First-principles data

gas-phase reaction Ru(dmpd)2 + Si(NH2)4 → Ru(dmpd)(NH2) + Si(NH2)3(CH(C(CH2)(CH3))2), second reactant: a molecular model of an amino group; surface modeled: silicon nitride; dmpd: 2,4-dimethylpentadienyl by ωB97X-D3(BJ) → Ru-N distance (new bond in the first product) 1.90 Å, Ru-N Mayer bond order (new bond in the first product) 0.91, Hirshfeld charge on the Ru in the first product 0.39 e, Si-C distance (new bond in the second product) 1.90 Å, Si-C Mayer bond order (new bond in the second product) 0.94, Hirshfeld charge on the Si in the second product 0.45 e